First-principles data

Crystal	System	Functional	Remark	Result
low-density amorphous InGaZnO₄ (5.53 g/cm³)	Zn atom (neighbours O at 2.04, 2.12, 2.24 and 2.25 Å; H at 1.64 Å; nearest metal Ga at 2.92 Å; 1.64 Å from the defect) at interstitial H (charge -1; as H on metal; nearest metals Zn at 1.6 Å, Ga at 2.0 Å, Zn at 3.0 Å, Zn at 3.1 Å and In at 3.2 Å)	DFT (r2SCAN)	not checked against measurements; a learned potential made the glass; usually not the lowest form at this charge; without the cell's charged background, about 0.2 eV higher per unit of positive charge; with the core hole its sign may differ	initial-state zinc 1s core-electron binding energy minus its mean value in the film without defects 0.33 eV; initial-state ΔBE(Zn 1s) vs. the same atom without the defect -0.07 eV
amorphous 1:3:6 indium-gallium-zinc oxide	Zn atom (bonded to 5 O; to 4 O without the defect; 2.46 Å from the defect) at interstitial H (charge +1; as a hydroxyl; nearest metals Zn at 2.5 Å, Zn at 2.5 Å, Zn at 2.5 Å, In at 2.6 Å and Zn at 3.1 Å)	DFT (r2SCAN)	not checked against measurements; a learned potential made the glass; without the cell's charged background, about 0.2 eV higher per unit of positive charge; with the core hole its sign may differ	initial-state zinc 1s core-electron binding energy minus its mean value in the film without defects 0.23 eV; initial-state ΔBE(Zn 1s) vs. the same atom without the defect 0.17 eV
amorphous 1:3:2 indium-gallium-zinc oxide	Zn atom (bonded to 3 O and 1 H; to 4 O without the defect; 1.71 Å from the defect) at an O vacancy holding two H (charge 0; as two H on metals; the missing O was bonded to 2 Ga and 1 Zn; nearest metals Ga at 1.7 Å, Zn at 2.0 Å, Ga at 2.0 Å, Ga at 3.1 Å and In at 3.4 Å)	DFT (r2SCAN)	not checked against measurements; a learned potential made the glass; with the core hole its sign may differ	initial-state zinc 1s core-electron binding energy minus its mean value in the film without defects 0.72 eV; initial-state ΔBE(Zn 1s) vs. the same atom without the defect 0.65 eV
amorphous In-Zn oxide (In:Zn = 1:3)	Zn atom (bonded to 5 O; 3.12 Å from the defect) at an O vacancy holding two H (charge 0; as two H on metals; the missing O was bonded to 1 In and 3 Zn; nearest metals Zn at 1.9 Å, Zn at 2.1 Å, Zn at 2.2 Å, In at 2.3 Å and Zn at 3.0 Å)	DFT (r2SCAN)	not checked against measurements; a learned potential made the glass; with the core hole its sign may differ	initial-state zinc 1s core-electron binding energy minus its mean value in the film without defects 0.26 eV; initial-state ΔBE(Zn 1s) vs. the same atom without the defect -0.01 eV
a-In-Zn-O (cation ratio In:Zn = 5:1)	Zn atom (bonded to 5 O; 3.82 Å from the defect) at an O vacancy holding one H (charge +1; as H on metal; the missing O was bonded to 4 In; nearest metals In at 2.0 Å, In at 2.2 Å, In at 2.8 Å, In at 3.0 Å and In at 3.6 Å)	DFT (r2SCAN)	not checked against measurements; a learned potential made the glass; without the cell's charged background, about 0.2 eV higher per unit of positive charge; with the core hole its sign may differ	initial-state zinc 1s core-electron binding energy minus its mean value in the film without defects 0.44 eV; initial-state ΔBE(Zn 1s) vs. the same atom without the defect 0.29 eV
amorphous In-Zn oxide (In:Zn = 1:5)	Zn atom (bonded to 3 O; to 4 O without the defect; 3.43 Å from the defect) at an O vacancy holding one H (charge -1; as H on metal; the missing O was bonded to 4 Zn; nearest metals Zn at 1.8 Å, Zn at 1.9 Å, Zn at 2.2 Å, Zn at 2.8 Å and Zn at 3.4 Å)	DFT (r2SCAN)	not checked against measurements; a learned potential made the glass; it may ionize in a larger cell; metals trap two of the electrons, and in HSE06 such forms are almost never as stable as charge +1; without the cell's charged background, about 0.2 eV higher per unit of positive charge; with the core hole its sign may differ	initial-state zinc 1s core-electron binding energy minus its mean value in the film without defects 1.03 eV; initial-state ΔBE(Zn 1s) vs. the same atom without the defect 0.75 eV
amorphous 5:1:6 indium-gallium-zinc oxide	Zn atom (with a share of the trapped electrons; neighbours O at 1.98, 1.98 and 1.99 Å; nearest metal In at 2.61 Å; 4.49 Å from the defect) at an O vacancy holding one H (charge -1; as H on metal; the missing O was bonded to 1 In, 1 Ga and 1 Zn; nearest metals Ga at 1.6 Å, In at 2.2 Å, Zn at 2.9 Å, In at 3.3 Å and In at 3.5 Å)	DFT (r2SCAN)	not checked against measurements; a learned potential made the glass; it may ionize in a larger cell; metals trap two of the electrons, and in HSE06 such forms are almost never as stable as charge +1; without the cell's charged background, about 0.2 eV higher per unit of positive charge; with the core hole its sign may differ	initial-state zinc 1s core-electron binding energy minus its mean value in the film without defects 0.22 eV; initial-state ΔBE(Zn 1s) vs. the same atom without the defect 0.49 eV
amorphous Ga-Zn oxide (Ga:Zn = 1:5)	Zn atom (bonded to 3 O and 1 H; to 4 O without the defect; 1.84 Å from the defect) at an O vacancy holding one H (charge -1; as H on metal; the missing O was bonded to 4 Zn; nearest metals Zn at 1.8 Å, Zn at 1.8 Å, Zn at 2.2 Å, Zn at 2.7 Å and Zn at 3.3 Å)	DFT (r2SCAN)	not checked against measurements; a learned potential made the glass; metals trap two of the electrons, and in HSE06 such forms are almost never as stable as charge +1; without the cell's charged background, about 0.2 eV higher per unit of positive charge; with the core hole its sign may differ	initial-state zinc 1s core-electron binding energy minus its mean value in the film without defects 0.82 eV; initial-state ΔBE(Zn 1s) vs. the same atom without the defect 0.78 eV
amorphous In-Ga-Zn oxide (In:Ga:Zn = 4:2:3)	Zn atom (bonded to 4 O; 4.00 Å from the defect) at an O vacancy holding one H (charge -1; as H on metal; the missing O was bonded to 3 In and 1 Zn; nearest metals In at 1.9 Å, In at 2.2 Å, In at 2.2 Å, In at 2.4 Å and Zn at 2.9 Å)	DFT (r2SCAN)	not checked against measurements; a learned potential made the glass; it may ionize in a larger cell; metals trap two of the electrons, and in HSE06 such forms are almost never as stable as charge +1; without the cell's charged background, about 0.2 eV higher per unit of positive charge; with the core hole its sign may differ	initial-state zinc 1s core-electron binding energy minus its mean value in the film without defects -0.13 eV; initial-state ΔBE(Zn 1s) vs. the same atom without the defect -0.06 eV
amorphous 2:1:2 indium-gallium-zinc oxide	Zn atom (bonded to 4 O; 3.48 Å from the defect) at an O vacancy (charge +2; the missing O was bonded to 1 In, 1 Ga and 1 Zn; nearest metals Zn at 2.3 Å, Ga at 2.7 Å, In at 3.0 Å, In at 3.1 Å and Ga at 3.4 Å)	DFT (r2SCAN)	not checked against measurements; a learned potential made the glass; without the cell's charged background, about 0.2 eV higher per unit of positive charge; with the core hole its sign may differ	initial-state zinc 1s core-electron binding energy minus its mean value in the film without defects 0.08 eV; initial-state ΔBE(Zn 1s) vs. the same atom without the defect 0.05 eV
amorphous 2:3:1 indium-gallium-zinc oxide	Zn atom (neighbours O at 1.90, 1.92, 1.96 and 2.09 Å; nearest metal Ga at 2.99 Å), pristine structure from quench run 1	DFT (r2SCAN)	not checked against measurements; a learned potential made the glass	initial-state zinc 1s core-electron binding energy minus its mean value in the film without defects 0.17 eV
amorphous 1:1:4 indium-gallium-zinc oxide	Zn atom (bonded to 4 O; 3.51 Å from the defect) at an O vacancy holding two H (charge +2; as one H on metal and a hydroxyl; the missing O was bonded to 1 In and 3 Zn; nearest metals Zn at 1.9 Å, Zn at 2.0 Å, Zn at 2.4 Å, In at 2.6 Å and Ga at 3.1 Å)	DFT (r2SCAN)	not checked against measurements; a learned potential made the glass; without the cell's charged background, about 0.2 eV higher per unit of positive charge; with the core hole its sign may differ	initial-state zinc 1s core-electron binding energy minus its mean value in the film without defects 0.50 eV; initial-state ΔBE(Zn 1s) vs. the same atom without the defect -0.07 eV
a-In-Zn-O (cation ratio In:Zn = 1:2)	Zn atom (bonded to 4 O; 3.43 Å from the defect) at an O vacancy holding one H (charge +1; as H on metal; the missing O was bonded to 2 In and 2 Zn; nearest metals Zn at 2.0 Å, Zn at 2.1 Å, In at 2.1 Å, In at 2.4 Å and Zn at 3.4 Å)	DFT (r2SCAN)	not checked against measurements; a learned potential made the glass; without the cell's charged background, about 0.2 eV higher per unit of positive charge; with the core hole its sign may differ	initial-state zinc 1s core-electron binding energy minus its mean value in the film without defects -0.10 eV; initial-state ΔBE(Zn 1s) vs. the same atom without the defect 0.15 eV